Computed values

crystal & symmetry & case & functional & remark & result & experiment \\
\hline
CdS & P63mc & +1% biaxial strain in the (10-10) plane & GLLB-SC & - & mean electron mass 0.17 m_e & unstrained CdS (phase not stated): electron mass = 0.2 m_e (isotropic) \\
B$_6$Eu$_2$Rh$_9$ & P6/mmm & - & PBE+U & - & largest spin moment on one atom 6.620 μB & - \\
ordered Ta$_{0.2}$Nb$_{0.8}$P & C2/m & - & DFT (PBEsol) & - & mean distance from the P site to its 6 nearest neighbours 2.529 Å & - \\
ordered PbS$_{0.125}$Se$_{0.875}$ & Pmmm & - & rev-vdW-DF2 & doubtful & hole mass (harmonic mean over directions) 0.116 m_e & - \\
AgKN$_2$O$_4$ & Cm & - & SevenNet-l3i5+D3(BJ) (machine-learned potential) & - & energy of formation -0.60 eV/atom & - \\
ordered In$_{0.5}$Ga$_{0.5}$AlO$_3$ & R3 & under biaxial strain of +1.5% in the (0001) plane & DFT (PBEsol) & - & strain normal to the (0001) plane -1.009 % & - \\
ordered Zr$_{0.75}$Ti$_{0.25}$O$_2$ & Pmm2 & - & DFT (PBEsol) & doubtful & mean electron mass 2.56 m_e & - \\
SnCu & P4/mmm & on the lattice of AlCu & r2SCAN meta-GGA & doubtful: it relaxed to a cell whose proportions differ from the given one's by over 8% & density of states within about 0.2 eV of the Fermi level 0.348 states/eV per atom; mean Fermi velocity 14.09 10⁵ m/s & - \\
ordered Ba$_{1.5}$Sr$_{0.5}$ZrO$_4$ & Amm2 & -1.5% uniaxial deformation along [001] & SevenNet-l3i5 (machine-learned potential) & - & volume 17.1 Å³/atom & - \\
Mg2AuAg & Fm-3m & - & r2SCAN meta-GGA & - & energy of formation -0.43 eV/atom & - \\
CsCl-type MgSc & - & -0.8% uniaxial deformation along [110] & r2SCAN meta-GGA & - & volume 23.2 Å³/atom & - \\
C$_2$SiTi & P-4m2 & - & MACE-MPA-0 (machine-learned potential) & without LO-TO splitting & top optical phonon 520 cm-1 & - \\
AlIn3NSb3 & R3m & +1.2% biaxial strain in the (0001) plane & DFT (PBEsol) & - & volume 27.4 Å³/atom & - \\
ordered HfSn$_{0.25}$Ge$_{0.25}$Si$_{0.5}$O$_4$ & P-4m2 & uniaxially strained by +1.6% along [001], zero transverse strain & DFT (PBEsol) & doubtful & energy relative to the unstrained cell 3.397 meV/atom & - \\
FeMnNiO$_4$ & Imma & +1.6% uniaxial deformation along [100] & DFT-LDA & - & density of states within about 0.4 eV of the Fermi level 0.466 states/eV per atom; spin polarisation near the Fermi level 36.51 %; largest spin moment on one atom 3.225 μB & - \\
Au$_3$In$_4$Sn$_2$ & P-3m1 & +0.75% uniaxial deformation along [0001] & r2SCAN meta-GGA & - & density of states within about 0.2 eV of the Fermi level 0.335 states/eV per atom; energy relative to the unstrained cell 0.215 meV/atom; uniaxial stress, positive in tension 0.534 GPa & - \\
B$_4$MnTa & R3m & under biaxial strain of -1% in the (0001) plane & DFT (PBE) & - & density of states within about 0.2 eV of the Fermi level 0.403 states/eV per atom; spin polarisation near the Fermi level 16.92 %; largest spin moment on one atom 1.412 μB & - \\
H$_4$K$_4$NiPt & P4/mmm & -2% uniaxial deformation along [110] & DFT (PBEsol) & - & lowest optical phonon at the zone centre (negative if imaginary) 32.79 cm⁻¹ & - \\
As$_2$Cu$_2$O$_7$ & C2 & under biaxial strain of +2% in the (100) plane & DFT (PBE) & not the ground state & longest distance from As to its first shell of neighbours 1.769 Å; strain normal to the (100) plane -1.018 % & - \\
ordered Ge$_{1.5}$Si$_{1.5}$N$_4$ & Cc & under biaxial strain of +1% in the (010) plane & DFT (PBE) & - & lattice constant a 8.166 Å; lattice constant b 13.84 Å; lattice constant c 5.876 Å; density 4.143 g/cm³; mean distance to the nearest neighbour 1.786 Å; shortest distance from Ge to its first shell of neighbours 1.823 Å & - \\
GeNiPdSi & P4mm & - & SevenNet-0 (machine-learned potential) & - & lowest optical phonon at the zone centre (negative if imaginary) 59.23 cm⁻¹ & - \\
CdGe$_3$S$_2$Te$_2$ & P4/mmm & - & PET-MAD-S 1.6 (machine-learned potential) & - & lowest optical phonon at the zone centre (negative if imaginary) -180.1 cm⁻¹ & - \\
Ca$_2$F$_6$Sr & I4/mmm & +2% biaxial (001) strain at constant perpendicular cell length & PBE0 & - & calculated band gap 9.43 eV & - \\
Pb3SnTi2O9 & P4/mmm & - & MACE-MPA-0 (machine-learned potential) & - & lowest optical phonon at the zone centre (negative if imaginary) -180.5 cm⁻¹ & - \\
Ag$_2$Au$_5$ & R-3m & under biaxial strain of -0.75% in the (0001) plane & DFT (PBE) & - & density of states within about 0.2 eV of the Fermi level 0.281 states/eV per atom; energy relative to the unstrained cell 1.336 meV/atom; mean in-plane stress, positive in tension -1.621 GPa & - \\
FeMn2SO7 & Cm & - & PBE+U & - & energy of formation -1.83 eV/atom & - \\
CdZnSSe & Pmm2 & - & PET-MAD-S 1.6 (machine-learned potential) & - & volume 23.9 Å³/atom & - \\
CrFe4B2Si & I4/mcm & at 10 GPa & r2SCAN meta-GGA & - & density of states within about 0.4 eV of the Fermi level 0.622 states/eV per atom; spin polarisation near the Fermi level -10.42 %; largest spin moment on one atom 1.894 μB & - \\
TaTiRu2Co2 & Imm2 & -4.5% biaxial strain in the (010) plane & DFT (PBEsol) & - & calculated band gap 0.00 eV & - \\
Br$_6$NiSn & R3 & - & rev-vdW-DF2 & - & largest spin moment on one atom 1.333 μB & - \\
ordered Mg$_{0.25}$Zn$_{0.75}$Sn$_{0.5}$Si$_{0.5}$N$_2$ & C2 & +1.2% uniaxial deformation along [100] & DFT (PBE) & - & lattice constant a 6.681 Å; lattice constant b 8.895 Å; lattice constant c 6.608 Å; density 5.295 g/cm³; mean distance to the nearest neighbour 1.887 Å; shortest distance from Sn to its first shell of neighbours 2.076 Å & - \\
Co$_7$Fe$_8$Ni & P4/mmm & under biaxial strain of -0.5% in the (001) plane & DFT (PBE) & - & net moment 2.23 μB/atom & - \\